DFT results

When an O atom (bonded to 3 In and 2 Ga; 3.79 Å from the defect) at an O vacancy (charge 0; the missing O was bonded to 2 In, 1 Ga and 1 Zn; nearest metals In at 2.1 Å, Zn at 2.2 Å, In at 2.3 Å, Ga at 2.4 Å and Zn at 3.3 Å) in amorphous InGaZnO4 is calculated with HSE06 on r2SCAN geometries (remark: such values missed their lab check; a learned potential made the glass), the electric quadrupole coupling constant C_Q of the O-17 nucleus is -3.08 MHz.